Computed values

KH3F4 [R3]; r2SCAN; heat of formation: -2.04 eV atom⁻¹; vs expt.: KH3F4 (phase not stated): formation enthalpy -373 kcal/mol, or -2.022 eV/atom (298 K)
CeOsAsN [P4/nmm, #129]; r2SCAN; heat of formation: -0.97 eV atom⁻¹